[HSE06-D3(BJ) on r²SCAN+rVV10 geometries] one H2 molecule on free-standing monolayer 1H-MoTe2 with one Te vacancy in the upper face (remark: r2SCAN+rVV10 missed its lab check on the few such cases measured; the molecule can also react with the sheet): physisorption adsorption energy at the upper-surface minimum, negative if favorable = -0.120 eV
[rev-vdW-DF2//r²SCAN+rVV10] clean InAs(001)-(2×4)β2, reaction InCl(g) → InCl* (adsorption of a growth species), surface supercell of 2.96 nm² (remark: not checked against measurements): energy of adsorption (negative when energetically favourable) = -1.24 eV
[RPBE-D3(0) on r²SCAN+rVV10 geometries] one N2 molecule on free-standing pristine monolayer InSe (remark: r2SCAN+rVV10 missed its lab check on the few such cases measured): physisorption energy (negative if bound) = -0.093 eV, potential energy at the intrapore minimum (free-gas limit taken as zero) = 2.64 eV
[ωB97M-V//r²SCAN+rVV10] hydrogen-covered AlN(000-1), reaction GaCH3(g) → GaCH3* (adsorption of a growth species), fractional H surface coverage 0.75, slab supercell with 1.00 nm² surface area per side (remark: not checked against measurements): energy of adsorption (negative when energetically favourable) = -1.17 eV
[ωB97M-V//r²SCAN+rVV10] clean GaSb(110) surface, reaction InCH3(g) → InCH3* (adsorption of a growth species), surface supercell of 1.58 nm² (remark: not checked against measurements): energy of adsorption (negative when energetically favourable) = -1.61 eV
[RPBE on rescaled rev-vdW-DF2 geometries] B* on Cu(110), 1.8 × 10¹⁴ B atoms/cm², lowest-energy position (remark: the same calculation in rev-vdW-DF2 missed its lab check on pure metals): boron adsorption energy ΔE_ads referenced to BH3(g) − 3/2 H2(g) (negative values are exothermic) = 0.37 eV
[HSE06-D3(BJ)//r²SCAN+rVV10] bare GaAs (001) slab with a c(4×4)β surface reconstruction, reaction InCl(g) → InCl* (adsorption of a growth species), surface supercell of 1.28 nm² (remark: not checked against measurements; a bond of the slab itself opens): energy of adsorption (negative when energetically favourable) = -1.21 eV
[r²SCAN+rVV10 on rescaled rev-vdW-DF2 geometries] Si* on Rh(110), 1.6 × 10¹⁴ Si atoms/cm², lowest-energy position (remark: the same calculation in rev-vdW-DF2 missed its lab check on pure metals): Si adsorption energy relative to bulk Si, negative when exothermic = -2.07 eV
[rev-vdW-DF2] atomic B on the TiN(100) surface, 1.4 × 10¹⁴ B atoms/cm², lowest-energy position (remark: this method missed its lab check on pure metals): boron adsorption energy ΔE_ads referenced to BH3(g) − 3/2 H2(g) (negative values are exothermic) = 0.64 eV